First-principles data

* Na3BiO3 [I-43m]: r2SCAN meta-GGA bulk modulus K 45 GPa